Relaxed structures from a DFT study of the reaction GeH4(g) + H* → GeH3* + H2(g) (exchange with a surface group; the molecule's Ge atom gives one of its own H atoms to the leaving group, and takes the surface's) at a surface Ge atom on H-covered Ge(111)

They can include metastable forms and reference structures, such as a clean host or a free molecule. Learned potentials proposed many of the starting structures, and made any amorphous part.

A slab (Ge73H22), relaxed in r2SCAN+rVV10 with the first 27 atoms held:
95
Lattice="12.0007 0 0 -6.0004 10.3929 0 0 0 32.5" pbc="T T F"
H 0 0 6
H 4 0 6
H 8.001 0 6
H -2 3.464 6
H 2 3.464 6
H 6 3.464 6
H -4 6.929 6
H 0 6.929 6
H 4 6.929 6
Ge 0 0 7.54
Ge 4 0 7.54
Ge 8.001 0 7.54
Ge -2 3.464 7.54
Ge 2 3.464 7.54
Ge 6 3.464 7.54
Ge -4 6.929 7.54
Ge 0 6.929 7.54
Ge 4 6.929 7.54
Ge 0 2.309 8.357
Ge 4 2.309 8.357
Ge 8.001 2.309 8.357
Ge -2 5.774 8.357
Ge 2 5.774 8.357
Ge 6 5.774 8.357
Ge -4 9.238 8.357
Ge 0 9.238 8.357
Ge 4 9.238 8.357
Ge 0.001 2.31 10.794
Ge 4.003 2.308 10.794
Ge 8.003 2.308 10.794
Ge -1.998 5.772 10.794
Ge 2.002 5.772 10.795
Ge 6.003 5.772 10.794
Ge -3.997 9.235 10.794
Ge 0.003 9.236 10.795
Ge 4.001 9.236 10.795
Ge 2.003 1.152 11.606
Ge 6.005 1.152 11.611
Ge 10.004 1.152 11.611
Ge 0.003 4.619 11.614
Ge 4.005 4.617 11.611
Ge 8.004 4.616 11.611
Ge -1.995 8.079 11.614
Ge 2.003 8.08 11.615
Ge 6.004 8.081 11.611
Ge 2.004 1.15 14.049
Ge 6.007 1.151 14.057
Ge 10.006 1.151 14.057
Ge 0.005 4.619 14.061
Ge 4.007 4.616 14.057
Ge 8.006 4.615 14.057
Ge -1.992 8.077 14.061
Ge 2.004 8.078 14.063
Ge 6.006 8.079 14.057
Ge -1.993 3.46 14.875
Ge 2.007 3.457 14.867
Ge 6.008 3.46 14.875
Ge -3.993 6.924 14.875
Ge 0.009 6.924 14.894
Ge 4.008 6.924 14.878
Ge -5.993 10.388 14.872
Ge -1.996 10.389 14.865
Ge 2.008 10.388 14.877
Ge -1.991 3.458 17.315
Ge 2.009 3.454 17.304
Ge 6.009 3.458 17.317
Ge -3.992 6.923 17.315
Ge 0.011 6.923 17.344
Ge 4.011 6.922 17.319
Ge -5.992 10.387 17.312
Ge -1.996 10.39 17.301
Ge 2.01 10.389 17.319
Ge 0.011 2.303 18.095
Ge 4.009 2.302 18.093
Ge 8.011 2.304 18.1
Ge -1.995 5.764 18.105
Ge 2.018 5.755 18.1
Ge 6.012 5.767 18.1
Ge -3.99 9.233 18.095
Ge 0.002 9.245 18.095
Ge 4.013 9.233 18.099
H 0.019 2.303 19.637
H 4.006 2.296 19.635
H 8.014 2.303 19.643
H 2.046 5.71 19.639
H -2.013 5.751 19.646
H 6.015 5.766 19.643
H -3.982 9.236 19.637
H 4.028 9.239 19.64
H -0.024 9.293 19.635
H -0.041 6.859 21.105
H 2.092 8.127 21.096
Ge 0.927 7.665 21.958
H 0.208 8.877 22.53
H 1.45 6.796 23.094

A slab (Ge73H22), relaxed in r2SCAN+rVV10 with the first 27 atoms held:
95
Lattice="12.0007 0 0 -6.0004 10.3929 0 0 0 32.5" pbc="T T F"
H 0 0 6
H 4 0 6
H 8.001 0 6
H -2 3.464 6
H 2 3.464 6
H 6 3.464 6
H -4 6.929 6
H 0 6.929 6
H 4 6.929 6
Ge 0 0 7.54
Ge 4 0 7.54
Ge 8.001 0 7.54
Ge -2 3.464 7.54
Ge 2 3.464 7.54
Ge 6 3.464 7.54
Ge -4 6.929 7.54
Ge 0 6.929 7.54
Ge 4 6.929 7.54
Ge 0 2.309 8.357
Ge 4 2.309 8.357
Ge 8.001 2.309 8.357
Ge -2 5.774 8.357
Ge 2 5.774 8.357
Ge 6 5.774 8.357
Ge -4 9.238 8.357
Ge 0 9.238 8.357
Ge 4 9.238 8.357
Ge 0.002 2.308 10.794
Ge 4.002 2.309 10.795
Ge 8.003 2.307 10.794
Ge -1.998 5.771 10.794
Ge 2.003 5.772 10.795
Ge 6.002 5.772 10.795
Ge -3.999 9.237 10.794
Ge 0.004 9.237 10.794
Ge 4.002 9.237 10.794
Ge 2.003 1.153 11.612
Ge 6.005 1.153 11.612
Ge 10.005 1.152 11.612
Ge 0.005 4.616 11.613
Ge 4.004 4.617 11.615
Ge 8.004 4.615 11.612
Ge -1.996 8.081 11.604
Ge 2.005 8.081 11.612
Ge 6.003 8.081 11.612
Ge -1.995 8.08 14.047
Ge 2.005 1.152 14.058
Ge 6.007 1.153 14.059
Ge 10.006 1.151 14.059
Ge 0.007 4.614 14.059
Ge 4.006 4.616 14.063
Ge 8.005 4.614 14.058
Ge 2.008 8.08 14.059
Ge 6.003 8.079 14.059
Ge -1.993 3.46 14.877
Ge 2.008 3.46 14.883
Ge 6.007 3.46 14.884
Ge -3.991 6.925 14.865
Ge 0.005 6.926 14.866
Ge 4.007 6.923 14.885
Ge -5.994 10.388 14.877
Ge -1.993 10.386 14.866
Ge 2.007 10.388 14.877
Ge -1.991 3.459 17.318
Ge 2.009 3.458 17.327
Ge 6.009 3.46 17.329
Ge -3.988 6.926 17.302
Ge 0.005 6.925 17.303
Ge 4.008 6.922 17.329
Ge -5.992 10.387 17.319
Ge -1.991 10.385 17.304
Ge 2.009 10.388 17.318
Ge 0.009 2.302 18.104
Ge 4.01 2.293 18.1
Ge 8.012 2.303 18.104
Ge -1.991 5.771 18.092
Ge 1.999 5.771 18.098
Ge 6.021 5.774 18.099
Ge -3.988 9.231 18.093
Ge 0.008 9.231 18.093
Ge 4.01 9.233 18.104
H 0.008 2.3 19.646
H 4.011 2.254 19.64
H 8.018 2.3 19.646
H -1.989 5.777 19.634
H 1.962 5.787 19.638
H 6.062 5.795 19.639
H -3.979 9.225 19.635
H 0.004 9.224 19.636
H 4.012 9.235 19.646
H 4.133 4.635 20.771
Ge 3.709 4.674 22.229
H 2.8 5.872 22.456
H 2.962 3.394 22.569
H 4.943 4.796 23.109

A slab (Ge73H20), relaxed in r2SCAN+rVV10 with the first 27 atoms held:
93
Lattice="12.0007 0 0 -6.0004 10.3929 0 0 0 32.5" pbc="T T F"
H 0 0 6
H 4 0 6
H 8.001 0 6
H -2 3.464 6
H 2 3.464 6
H 6 3.464 6
H -4 6.929 6
H 0 6.929 6
H 4 6.929 6
Ge 0 0 7.54
Ge 4 0 7.54
Ge 8.001 0 7.54
Ge -2 3.464 7.54
Ge 2 3.464 7.54
Ge 6 3.464 7.54
Ge -4 6.929 7.54
Ge 0 6.929 7.54
Ge 4 6.929 7.54
Ge 0 2.309 8.357
Ge 4 2.309 8.357
Ge 8.001 2.309 8.357
Ge -2 5.774 8.357
Ge 2 5.774 8.357
Ge 6 5.774 8.357
Ge -4 9.238 8.357
Ge 0 9.238 8.357
Ge 4 9.238 8.357
Ge 0.003 2.308 10.794
Ge 4.003 2.308 10.794
Ge 8.003 2.308 10.795
Ge -1.998 5.772 10.794
Ge 2.003 5.772 10.794
Ge 6.003 5.773 10.794
Ge -3.998 9.237 10.794
Ge 0.002 9.237 10.794
Ge 4.003 9.237 10.794
Ge 2.004 1.152 11.611
Ge 6.004 1.152 11.612
Ge 10.005 1.152 11.612
Ge 0.004 4.617 11.611
Ge 4.005 4.617 11.611
Ge 8.004 4.617 11.612
Ge -1.997 8.081 11.611
Ge 2.004 8.081 11.611
Ge 6.005 8.082 11.611
Ge 2.007 1.15 14.057
Ge 6.007 1.151 14.058
Ge 10.007 1.151 14.058
Ge 0.007 4.615 14.056
Ge 4.007 4.615 14.056
Ge 8.007 4.616 14.058
Ge -1.995 8.08 14.057
Ge 2.007 8.08 14.057
Ge 6.007 8.08 14.057
Ge -1.992 3.46 14.875
Ge 2.008 3.46 14.872
Ge 6.008 3.46 14.875
Ge -3.992 6.924 14.876
Ge 0.008 6.924 14.872
Ge 4.009 6.924 14.872
Ge -5.992 10.389 14.876
Ge -1.992 10.388 14.876
Ge 2.008 10.388 14.875
Ge -1.99 3.459 17.316
Ge 2.01 3.464 17.314
Ge 6.01 3.459 17.316
Ge -3.99 6.923 17.318
Ge 0.015 6.921 17.313
Ge 4.006 6.92 17.313
Ge -5.99 10.387 17.317
Ge -1.99 10.387 17.318
Ge 2.01 10.387 17.317
Ge 0.013 2.305 18.099
Ge 4.01 2.305 18.099
Ge 8.012 2.304 18.099
Ge -1.986 5.768 18.097
Ge 2.012 5.767 18.124
Ge 6.01 5.768 18.099
Ge -3.989 9.232 18.101
Ge 0.012 9.23 18.099
Ge 4.011 9.23 18.098
H 0.013 2.304 19.642
H 4.016 2.305 19.641
H 8.015 2.303 19.641
H -1.984 5.764 19.64
H 6.014 5.765 19.642
H -3.986 9.231 19.643
H 0.016 9.23 19.642
H 4.012 9.23 19.641
Ge 2.013 5.768 20.553
H 2.041 4.336 21.081
H 0.758 6.461 21.077
H 3.239 6.509 21.081
